Computed values

Crystal  Case  Method  Remark  Result
NH/TiN(111) (1 ML, bulk-continuation N sites)  I atom (no bond to the surface; accepting 3 H bonds from N; one of 2 alike) of reacted SiH2I2 (split into SiH2 (on N) and 2 × I (with no bond to the surface)), θ = 1.08 nm⁻²  r2SCAN ΔSCF on r2SCAN+rVV10 geometries  its lab check passed, but had no case like this; an idealized termination; other products may be lower; a charge-transfer final state, so the main line may lie higher  I 3d5/2 binding energy (referenced to the Fermi level, calibrated to one measured line) 617.73 eV
W(110) (clean surface)  I atom (in I3Ti; bonded to Ti, and to W of the surface) of reacted TiI4 (split into I3Ti (on W) and I (on W)), θ = 0.88 nm⁻²  RPBE ΔSCF on r2SCAN+rVV10 geometries  its lab check passed, but had no case like this; other products may be lower  I 3d5/2 binding energy (referenced to the Fermi level, calibrated to one measured line) 619.84 eV
bare Co(0001)  I atom (bonded to Hf, and to 2 Co of the surface; one of 3 alike) of intact adsorbed HfI4, coverage 1.19 per nm²  PBEsol ΔSCF on r2SCAN+rVV10 geometries  its lab check passed, but had no case like this  I 3d5/2 binding energy (referenced to the Fermi level, calibrated to one measured line) 619.96 eV
bare monoclinic ZrO2(-111)  I atom (bonded to 2 Zr of the surface) of reacted TiI4 (split into I3Ti (on O and Zr) and I (on Zr)), coverage 0.75 per nm²  PBEsol ΔSCF on r2SCAN+rVV10 geometries  its lab check passed, but had no case like this; other products may be lower  binding energy E_b of the iodine 3d5/2 level with respect to the vacuum level of the surface without adsorbates (calibrated to one measured line) 623.98 eV